First-principles data

[r2SCAN] CuAuGa2O4 (space group No. 187): ωLO,max = 757 cm⁻¹
[r2SCAN] CaZn(AsO4)(OH) (space group No. 19): ωLO,max = 3451 cm⁻¹
[r2SCAN and r2SCAN+rVV10] ordered BaSe1.5S0.5 (space group No. 1): ωLO,max = 358 cm⁻¹
[r2SCAN] LaSb3O9 (space group Cmcm): ωLO,max = 859 cm⁻¹
[r2SCAN+U and HSE06] CaLa3Co2O8 (space group No. 8): ωLO,max = 711 cm⁻¹
[r2SCAN] In2(TeO3)3 (space group No. 62): ωLO,max = 736 cm⁻¹
[r2SCAN+U and HSE06] Sr3NiPtO6 (space group R-3c): ωLO,max = 648 cm⁻¹
[r2SCAN and r2SCAN+rVV10] LiAuI4 (space group No. 14): ωLO,max = 249 cm⁻¹
[r2SCAN] BiWSbO6 (space group No. 5): ωLO,max = 1005 cm⁻¹
[r2SCAN and PBEsol+U] FeZr2S4 (space group No. 8): ωLO,max = 392 cm⁻¹
[r2SCAN and PBEsol+U] Ag2FeSnS4 (space group I-42m): ωLO,max = 334 cm⁻¹
[r2SCAN and PBEsol+U] Y6MnSi2S14 (space group P3): ωLO,max = 576 cm⁻¹
[r2SCAN] Ag3PSe4 (space group Pmn21): ωLO,max = 421 cm⁻¹
[r2SCAN and r2SCAN+rVV10] HfZr2Se6 (space group No. 164): ωLO,max = 266 cm⁻¹
[r2SCAN] ZrGeO4 (space group I41/a): ωLO,max = 832 cm⁻¹
[r2SCAN] perovskite LaRhO3: ωLO,max = 609 cm⁻¹
[r2SCAN and r2SCAN+rVV10] mixed-valence perovskite CsAuCl3: ωLO,max = 340 cm⁻¹
[r2SCAN+U and PBEsol+U] V3S5 (space group No. 1): ωLO,max = 433 cm⁻¹
[r2SCAN] Y2O2(SeO4) (space group I41/acd): ωLO,max = 923 cm⁻¹
[r2SCAN] YCuSnS3 (space group Ama2): ωLO,max = 313 cm⁻¹
[r2SCAN and r2SCAN+rVV10] Pd2GeO6 (space group C2/m): ωLO,max = 664 cm⁻¹
[r2SCAN+U and HSE06] Ba2CrWO6 (space group No. 139): ωLO,max = 735 cm⁻¹
[r2SCAN] ordered Ga0.25Al0.75N (space group No. 215): ωLO,max = 874 cm⁻¹
[PBEsol+U] Fe5O7 (space group No. 8): ωLO,max = 654 cm⁻¹
[r2SCAN and HSE06] Ba2CuTaO6 (space group No. 225): ωLO,max = 655 cm⁻¹
[r2SCAN and r2SCAN+rVV10] AgCd2AlSe4 (space group No. 121): ωLO,max = 372 cm⁻¹
[r2SCAN+U and HSE06] Tm2V2O7 (space group Fd-3m): ωLO,max = 747 cm⁻¹
[r2SCAN] Ba2Si5N8 (space group No. 31): ωLO,max = 1169 cm⁻¹
[r2SCAN and r2SCAN+rVV10] Rb3SmP2S8 (space group No. 4): ωLO,max = 627 cm⁻¹
[r2SCAN] Ba5Ti2N6 (space group No. 2): ωLO,max = 765 cm⁻¹
[r2SCAN and HSE06] SrMnOSe (space group P21/m): ωLO,max = 644 cm⁻¹
[r2SCAN and HSE06] Ag2Cr2GeS6 (space group No. 12): ωLO,max = 413 cm⁻¹